Computed values

At the GGA-PBEsol level, arsenic-substituted GaN in the wurtzite structure at an anion-site concentration of 4.17% (σ = 0, Ga48N46As2 cell, uniform +P → layered hexagonal → −P switching) (remark: the same calculation in r2SCAN+rVV10 missed its lab check; real films switch at far lower fields) shows an intrinsic Ec from the steepest slope of the path (forward) of 37.1 MV/cm and an intrinsic coercive field for backward switching, from the steepest slope of the energy path of 37.2 MV/cm.
According to rev-vdW-DF2, an ordered monolayer of C6H6O (R-OH → RO* + H*, R = phenyl, H* on a surface anion) on pristine (10-10) face of GaN (surface density 4.06 molecules per nm², 2 in each cell) (remark: this kind of calculation missed its lab check; such changes were mostly too negative) has a work function shift ΔΦ on coating (vacuum-level step, excluding band bending) of -0.41 eV.
At the r²SCAN level, an O atom (bonded to 2 In and 2 Zn; 3.16 Å from the defect) at an O vacancy (charge +2; the missing O was bonded to 2 In and 2 Zn; nearest metals In at 2.2 Å, Zn at 2.3 Å, Zn at 2.5 Å, In at 2.7 Å and Zn at 2.9 Å) in amorphous In-Zn-O with In:Zn = 1:1 (remark: not checked against measurements; a learned potential made the glass; includes a lasting rearrangement of the glass; without the cell's charged background, about 0.2 eV higher per unit of positive charge; with the core hole its sign may differ) shows an O 1s XPS binding energy shift (initial-state approximation) referenced to the mean of all O sites in the defect-free film of 0.13 eV and a defect-induced initial-state shift in the O 1s binding energy of the same atom of 0.21 eV.
According to G0W0@ωB97X-D3(BJ)//ωB97X-D3(BJ), gaseous TiCl2(OH)2 (name: dichlorodihydroxotitanium) (remark: not checked against measurements) has a BE of occupied level 1 (levels counted from the highest, degeneracies grouped) of 11.4 eV, a BE of occupied level 2 (levels counted from the highest, degeneracies grouped) of 11.6 eV, a BE of occupied level 3 (levels counted from the highest, degeneracies grouped) of 11.9 eV, a BE of occupied level 4 (levels counted from the highest, degeneracies grouped) of 12.4 eV, a BE of occupied level 5 (levels counted from the highest, degeneracies grouped) of 12.7 eV and a BE of occupied level 6 (levels counted from the highest, degeneracies grouped) of 13.1 eV.
According to ωB97X-D3(BJ), the transition state of the gas-phase silylation Ni(dmap)2 + SiH2Cl2 → Ni(SiHCl2)(dmap) + Hdmap (triplet path, step 2 of 2; Hdmap: 1-dimethylamino-2-propanol, dmap: 1-dimethylamino-2-propoxide) has a H–O distance (bond formed in the reaction) of 1.01 Å and a H-O MBO (bond formed on reaction) of 0.77.
According to r²SCAN, a CuInP2S6-type monolayer of AgAlP2S6 (relaxed from a polar start, dipole pointing up) (remark: not checked against measurements; it has no polar well) has an E_VBM − E_vac (top side) of -6.106 eV and a conduction band minimum relative to the top vacuum level of -3.639 eV.
At the B3LYP-D4/C-PCM level, the first transition state in the aqueous cleavage of the Ge-O bond of Ge(OH)F2-OSiH3 (a cluster model of SiGe's oxide) by acid hydrolysis with H3O⁺ (3 further explicit waters, etchant at 1 mol/L, associative path; at this point: Ge-O forms) shows a germanium–oxygen separation along the bond to the leaving group of 1.755 Å, an imaginary frequency magnitude of 79 cm⁻¹, a length of the partially formed Ge-O bond of 2.795 Å and an angle θ between the incipient bond and the bond to the leaving group (LG) of 80 degrees.
According to G0W0@ωB97X-D3(BJ)//ωB97X-D3(BJ), gaseous GeBr2 (name: dibromogermylene) has a BE of occupied level 1 (levels counted from the highest, degeneracies grouped) of 9.9 eV, a BE of occupied level 2 (levels counted from the highest, degeneracies grouped) of 10.4 eV, a BE of occupied level 3 (levels counted from the highest, degeneracies grouped) of 10.8 eV, a BE of occupied level 4 (levels counted from the highest, degeneracies grouped) of 11.6 eV, a BE of occupied level 5 (levels counted from the highest, degeneracies grouped) of 11.9 eV and a BE of occupied level 6 (levels counted from the highest, degeneracies grouped) of 12.6 eV.